## a free-standing (0001) film of 6 cation layers cut from wurtzite (P63mc) GaN, 2×2 cell, with 2 × (Cl⁻ added on the positive face and H⁺ added on the negative face) per 35 Å² cell
LDA on r²SCAN+rVV10 geometries results
remark: not checked against measurements; unsure, as the film's gap is nearly or fully closed in r2SCAN+rVV10; includes the effect of the field from its faces' net charge
excess energy per surface area (mean of both faces, relative to the crystal and free HCl at 0 K): 0.745 J/m²
energy relative to the bulk wurtzite (P63mc) phase and free HCl at 0 K: 136.1 meV per cation
energy change from the bare film (per pair of charges put on the faces, taking up HCl, negative if favorable): -5.433 eV

## isolated (0001)-oriented La2O3 film with 4 cation layers, taken from the hexagonal P-3m1 structure, indexing cell 3.9 × 3.9 × 6.1 Å, surface cell 2×2, HCl coverage per face: 3 per 53 Å²
PBEsol on r²SCAN+rVV10 geometries results
remark: not checked against measurements; the film left that phase as it relaxed, and what it became depends on the search; the phase may yet survive in DFT
excess energy per surface area (mean of both faces, relative to the crystal and free HCl at 0 K): -1.068 J/m²
energy relative to the bulk hexagonal (P-3m1) phase and free HCl at 0 K: -445.2 meV per cation
energy change from the bare film (per HCl taken up, negative if favorable): -2.070 eV

## free-standing (001) slab of polar orthorhombic (Pca21) Hf0.5Zr0.5O2 with 6 cation layers, polar along c, alternating Hf/Zr cation planes, 26 Å² surface cell with 1 HCl added per face, faces named after the polarization direction as cut
LDA on r²SCAN+rVV10 geometries results
remark: not checked against measurements; the film left that phase as it relaxed, and what it became depends on the search
excess energy per surface area (mean of both faces, relative to the crystal and free HCl at 0 K): 0.306 J/m²
energy relative to the bulk monoclinic (P21/c) phase and free HCl at 0 K: 128.0 meV per cation

## free-standing (001) slab of polar orthorhombic (Pca21) ZrO2 with 6 cation layers, polar axis: c, cell area: 27 Å², NH3 uptake: 2 per face per cell, face labels: as-cut polarization
LDA on r²SCAN+rVV10 geometries results
remark: not checked against measurements; the film left that phase as it relaxed, and what it became depends on the search
excess energy per surface area (mean of both faces, relative to the crystal and free NH3 at 0 K): -0.030 J/m²
energy relative to the bulk monoclinic (P21/c) phase and free NH3 at 0 K: 31.8 meV per cation

## freestanding polar orthorhombic (Pmn2_1) HfO2 (101) slab with 6 cation layers, indexed on a 3.4 × 5.1 × 3.8 Å cell, 1 H2O adsorbed on each face per 26 Å² cell, faces labelled by the as-cut polarization
r²SCAN+rVV10 results
remark: not checked against measurements; the film left that phase as it relaxed, and what it became depends on the search
excess energy per surface area (mean of both faces, relative to the crystal and free H2O at 0 K): 0.475 J/m²
energy relative to the bulk monoclinic (P21/c) phase and free H2O at 0 K: 239.0 meV per cation